Compound; Symmetry; System; Functional; Remark; Result; experimental value
Ag2Al2TeSe3; C2, monoclinic; -; DFT-PBEsol; -; volume 25.4 Å³ per atom; -
CuSeO4; Pnma; Br substituting for O (1-fold site), 1 in 32; hybrid DFT (HSE06); -; "net spin moment of the cell 7 μB; largest spin moment on one atom 0.784 μB"; -
Sc2VRh5B2; P4/mbm, tetragonal; Zr_V defect, site fraction 1/4; DFT-PBEsol; -; "density of states within about 0.4 eV of the Fermi level 0.529 states/eV per atom; spin polarisation near the Fermi level 19.36 %; net spin moment of the cell 1.742 μB; largest spin moment on one atom 0.756 μB"; -
Ca2MgPd2; Immm, orthorhombic; (100) face, 6.5-Å-thick slab; DFT-PBEsol; -; density of states within about 0.2 eV of the Fermi level 0.484 states/eV per atom; -
Ti3Pd2PtIn3; P-62m; -; AM05; doubtful: it includes the strain energy of another functional's geometry; energy of formation -0.47 eV per atom; -
FeIr6Pt; P4/mmm, tetragonal; Co_Ir defect (next to 2 Fe, 8 Ir and 2 Pt), site fraction 1/24; hybrid DFT (HSE06); -; substitution energy -0.36 eV; -
WO3; P-42_1m, tetragonal; -; optB88-vdW; -; "theoretical widest gap near the Fermi level 1.168 eV; theoretical gap between filled and empty levels 1.168 eV"; WO3 (γ, monoclinic I): band gap 2.6 eV (298 K)
AcScTeO6; P312; neutral Sc interstitial, 27-atom cell; DFT (LDA); doubtful: the run may have ended in a false, metastable or unconverged electronic or spin state; "net spin moment of the cell 0.000 μB; largest spin moment on one atom 0.000 μB"; -
ScZr4In; C2/m, monoclinic; -; r2SCAN+D3(BJ); -; density of states within about 0.4 eV of the Fermi level 1.048 states/eV per atom; -
Rb5AgSb2; R-3m; neutral Rb-on-Ag antisite, 32-atom cell; hybrid DFT (HSE06); doubtful; theoretical widest gap near the Fermi level 0.967 eV; -
AgCNS; Pnnm, orthorhombic; Cd_Ag defect, site fraction 1/8; hybrid DFT (HSE06); -; substitution energy 0.94 eV; -
Pt2NiZn; P4/mmm, tetragonal; Co_Ni defect, site fraction 1/8; DFT (r2SCAN); doubtful: the cells may be in different spin or electronic states, so their differences needn't come from the stated change; substitution energy -0.75 eV; -
IrAlF6; R-3, rhombohedral; Mn_Ir defect, site fraction 1/4; DFT (r2SCAN); -; "lattice constant a 4.890 Å; lattice constant c 13.16 Å; mean distance from the doped site to its 6 nearest neighbours 1.984 Å; change in volume per atom 0.577 %"; -
EuPt4In; F-43m; Ba substituting for Eu, 1 in 4; hybrid DFT (HSE06); -; "density of states within about 0.4 eV of the Fermi level 0.388 states/eV per atom; spin polarisation near the Fermi level 24.57 %; net spin moment of the cell 20.75 μB; largest spin moment on one atom 6.886 μB"; -
Ru3Ni; P-6m2, hexagonal; (11-20) face, 4.0-Å-thick slab; DFT (r2SCAN); -; surface energy 3.11 J/m²; -
LaScNi2Sn2; C2/m, monoclinic; -; TM; -; density of states within about 0.4 eV of the Fermi level 0.603 states/eV per atom; -